Computed values

At the DD-PBE0 on HSE06 geometries level, the N-Y pair (N_O–Y_Zr) in monoclinic zirconia (charge +3, spin 1/2, on the O site with 3 Zr at a mean 2.09 Å, about C1 symmetry, nucleus: Zr with 7 O at 2.02 to 2.35 Å, 3.15 Å from the atom with the most spin) shows a ⁹¹Zr quadrupole coupling constant C_Q of -38.1 MHz and a net unpaired spin inside the atomic Voronoi polyhedron of 0.010 electrons. According to r²SCAN on HSE06 geometries, the Al-Sc pair (Al_Zr–Sc_Hf) in ordered Hf0.5Zr0.5O2 in Pc (polar orthorhombic phase, Hf and Zr in alternate (001) planes, charge -1, spin 1/2, about C1 symmetry, nucleus: Zr with 7 O at 2.01 to 2.41 Å, 2.41 Å from the atom with the most spin) (remark: this charge is never the stable one) has a ⁹¹Zr quadrupole coupling constant C_Q of -33.7 MHz and a net unpaired spin inside the atomic Voronoi polyhedron of -0.011 electrons.